First-principles data

In2SiF6 (P-3m1) was studied in r2SCAN, where its theoretical band gap equals 4.2 eV.